Calculated properties

crystal & symmetry & case & method & result \\
\hline
Ba3BN3 & P212121 & - & r2SCAN & shear modulus 17 GPa; elastic modulus (E) 46 GPa \\
GaHf$_2$TaO$_8$ & I-42m & (100)-oriented surface & PBEsol & surface formation energy 1.43 J m-2 \\
CsZnP & Cmce & temperature: 300 & r2SCAN+rVV10 & lattice thermal conductivity along the most conductive direction at 300 K (BTE, r2SCAN) 1.77 W/(m K); average lattice thermal conductivity κ$_L$ at 300 K without isotope scattering (Boltzmann transport equation, r2SCAN) 1.47 W/(m K); four-phonon contribution to the total scattering rate of heat-carrying phonons at 300 K (BTE, r2SCAN) 12.7 %; mean free path above which phonons carry half of the heat at 300 K (Boltzmann transport, r²SCAN) 11.7 nm; phononic thermal conductivity κ$_{ph}$ parallel to the crystallographic a axis at 300 K from the BTE at the r2SCAN level 0.89 W/(m K); BTE-calculated b-direction phonon thermal conductivity κ$_{ph}$ at 300 K in r2SCAN 1.71 W/(m K) \\
molybdenum(VI) oxide (MoO$_3$) & Pbcn & (001)-oriented surface & r2SCAN & surface formation energy 0.29 J m-2 \\
PtGa$_2$Te$_2$ & R-3m & - & r2SCAN & incompressibility 33 GPa \\
Nb$_2$B & I4/m & - & r2SCAN & magnetic moment per atom 0.00 μB/atom \\
LiInS2 & Pna21 & - & r2SCAN & incompressibility 40 GPa \\
NaCu3S2 & P-3m1 & - & r2SCAN+rVV10 & ρ 3.83 g cm⁻³; cohesive energy per atom 3.73 eV per atom \\
Ba2GaNbO6 & Fm-3m & gap: G0W0, wavelength: 193, period: 100, width: 30, height: 150 & Meep, on r2SCAN with the gap of G0W0@r2SCAN & ER of the wire-grid polarizer (WGP) at 193 nm 37.2 dB; WGP transmittance at 193 nm 23 % \\
beryllium silicon nitride (BeSiN$_2$) & P-4m2 & - & r2SCAN, Reuss's bound at 300 K & r2SCAN Reuss-averaged bulk modulus at 300 K 237.5 GPa \\
Ca$_2$Zr$_7$O$_{16}$ & P-1 & - & r2SCAN & shear modulus 88 GPa; elastic modulus (E) 229 GPa \\
BaSr3Sb4Se8F4 & P1 & - & r2SCAN+rVV10 & volume per atom 25.7 A^3/atom \\